abstraction reaction Ta(CH3O)5 + Cl → Ta(CH3O)4(HCHO) + HCl in the gas phase
functional: ωB97X-D3(BJ)
C–H interatomic distance for the bond that reacts in the first reactant: 1.10 Å
Mayer bond order of the reacting C-H bond in the first reactant: 0.96
Hirshfeld atomic charge on tantalum in reactant 1: 0.87 e
Hirshfeld charge of the reaction-site C atom in the first reactant: -0.03 e

the reactant complex of the gas-phase abstraction Ir(acac)(CO)2 + O → Ir(CH3C(O)CHC(CH2)O)(CO)2 + OH, triplet; acac: acetylacetonate
functional: ωB97X-D3(BJ)
C-H internuclear distance for the bond broken in going from reactants to products: 1.10 Å
C-H Mayer bond order (bond broken by the reaction): 0.95
O–H distance (bond formed in the reaction): 4.37 Å
Mayer bond order of the O–H bond formed in the reaction: 0.00